Computed values

Crystal & Symmetry & System & Method & Result \\
\hline
trigonal magnesium manganese niobium oxide (Mg$_{2}$Mn$_{2}$Nb$_{2}$O$_{9}$) & P$\bar{3}$c1 & (01$\bar{1}$2) surface & DFT-r2SCAN & surface energy 1.0 J/m² \\
tetragonal Tm$_{2}$AgIn intermetallic & P4/mmm & - & DFT-r2SCAN & volume 24 Å³ per atom \\
Sc6SiS4 & Cmcm & - & r2SCAN+rVV10 & shear modulus 49 GPa; Young's modulus 126 GPa \\
Gd2Si2O7 & P21/c & interstitial O & DFT-r2SCAN & binding energy of one added O atom -1.64 eV; volume that one added O atom takes up 8.6 Å³; change of the cell's net moment with one O atom added 0.00 μB \\
orthorhombic hafnium nitride (Hf$_{4}$N) & Cmce & - & DFT-r2SCAN & surface energy of the lowest termination of the easiest face 2.03 J/m²; work function of the lowest termination of the easiest face 3.45 eV \\
tetragonal ScPt$_{8}$ intermetallic & I4/mmm & - & DFT-r2SCAN & elongation of the equilibrium shape 1.04; flatness of the equilibrium shape 1; share of the equilibrium shape on its main form of face 55.9 %; mean surface energy of the equilibrium shape 1.85 J/m²; formation energy of a 5 nm particle -0.290 eV per atom; sphericity of the equilibrium shape 0.94 \\
monoclinic Sb$_{2}$N$_{5}$F$_{11}$ & C2/c & - & r2SCAN+rVV10 & depth of the self-trapped hole's level 3.65 eV; hole self-trapping energy 1.094 eV \\
rhombohedral AgZnAl$_{2}$ intermetallic & R$\bar{3}$m & - & RPA on RPBE's orbitals, for r2SCAN's lowest face & surface energy by the RPA 0.79 J/m² \\